DFT results

At the PET-OMat-S (machine-learned potential) level, rock salt calcium monosulfide in Fm-3m ((111) in-plane biaxial strain of +1.6%) shows a mean phonon thermal conductivity κph at a temperature of 300 K of 18.22 W/m-K, a κL perpendicular to c at 300 K of 18.11 W/m-K, a κph ∥ c at 300 K of 18.45 W/m-K and a mean κ_lat of the monoisotopic crystal at T = 300 K of 19.30 W/m-K.
According to WC, TiNi2Sn in Fm-3m (in the unit cell of ScNi2Sn) has a total magnetic moment per atom of 0.00 μ_B/atom.